Computed values

- clean CoO(100), top Co atom (originally bonded to 5 O) carrying 2 Cl and 1 PMe3 (the surface has 2 H on its O atoms), periodic surface cell, 1.42 nm² in area: r2SCAN+rVV10 (remark: includes a rearrangement of the surface) Bader charge of the Co atom 1.01 e, total Bader charge of the ligands -1.19 e, outward displacement of the Co atom 1.28 Å, length of the Co atom's shortest bond to the surface 2.02 Å, number of the Co atom's remaining bonds to the surface 2